DFT-HSE06 gives CdInAlSe4 [#82] (at the lattice parameters of MgInAlSe4) a calculated band gap E_g of 2.39 eV.
DFT-HSE06 predicts that SrAu5Zn [#119] has a calculated band gap E_g of 0.00 eV.